| compound | space group | case | theory | atomic volume [Å³/atom] |
|---|---|---|---|---|
| ordered Ti₀.₇₅Hf₀.₂₅Mn | Fmmm, #69 | - | DFT (PBEsol) | 13.5 |
| Mg3Y3CuSi2 | P-62m | - | r2SCAN meta-GGA | 21.2 |
| RbCs₃OI₂ | Immm, #71 | - | MACE-MPA-0 (machine-learned potential) | 46.0 |
| YLaRb₂Te₄ | P2/m, #10 | - | r2SCAN meta-GGA | 39.5 |
| SnIn₂Ni₆Sb | P6̄m2, #187 | - | DFT (PBEsol) | 15.2 |
| HfCo2NiSi5 | P3m1 | +1.6% uniaxial strain along [0001] | r2SCAN meta-GGA | 13.9 |
| In₄CuAu₂ | R3̄m, #166 | - | HSE06 hybrid DFT | 22.2 |
| chalcopyrite CdGeAs₂ | - | - | r2SCAN meta-GGA | 25.3 |